perturbation theory (r2SCAN) gives defect chalcopyrite Ga2HgS4 a high-frequency dielectric constant used as input to AMSET of 6.1.
perturbation theory (r2SCAN) gives Al2CuLiTe4 (I-4) a high-frequency dielectric constant used as input to AMSET of 7.1.